Calculated properties

crystal & space group & functional & result \\
\hline
ilmenite CdTiO3 & R-3 & RPA on RPBE's orbitals, for r2SCAN+rVV10's lowest face & surface energy by the RPA 0.88 J/m² \\
MnGe2S4 & R-3m & r2SCAN+rVV10 & density 4.15 g/cm³; energy above competing phases 81 meV/atom; cohesive energy 3.91 eV/atom; states at Fermi level 0.19 per eV per atom \\
MnFe2Co3 & P4/mmm & OFR2 & net magnetic moment 2.31 μB/atom \\
Y3N2 & R-3m & r2SCAN+D4 & density 5.33 g/cm³; energy above competing phases 37 meV/atom; states at Fermi level 0.39 per eV per atom \\
Pd4Cu5 & Immm & r2SCAN & calculated band gap 0.00 eV \\
LiPt7 & Fm-3m & PBEsol & density 19.57 g/cm³; energy above competing phases -35 meV/atom; states at Fermi level 1.11 per eV per atom \\
GeSiTe3 & P-31m & HSE06 & calculated band gap 0.00 eV \\
TaW31 & Fm-3m & r2SCAN & volume 15.9 Å³/atom \\
ordered Hg0.25Zn0.75O & Pmn21 & r2SCAN & density 7.33 g/cm³; energy above competing phases 54 meV/atom; cohesive energy 3.30 eV/atom \\
Ti2CoNi & P4/mmm & r2SCAN & shear modulus 65 GPa; Young's modulus 173 GPa \\
Sr5Ga6O14 & Cmc21 & HSE06 & volume 14.9 Å³/atom \\
ThSi2-type YSi2 & I41/amd & r2SCAN with the RPA's correction & mean energy of a set of vacancies with the RPA's correction -0.01 eV \\